{"compound": "amorphous indium-gallium oxide (3:1 In:Ga)", "system": "In atom (with a share of the trapped electrons; neighbours O at 2.14, 2.16, 2.33 and 2.48 Å; nearest metal In at 2.90 Å; 4.56 Å from the defect) at interstitial H (charge -1; as a hydroxyl; nearest metals Ga at 2.4 Å, In at 2.4 Å, In at 2.5 Å, In at 2.7 Å and In at 3.5 Å)", "method": "HSE06 ΔSCF on r2SCAN geometries", "remark": "not checked against measurements; a learned potential made the glass; metals trap two of the electrons, and in HSE06 such forms are almost never as stable as charge +1; includes a lasting rearrangement of the glass; without the cell's charged background, about 0.2 eV higher per unit of positive charge", "core-level In 3d binding-energy shift (relative to its element's mean in the defect-free film) [eV]": -0.16}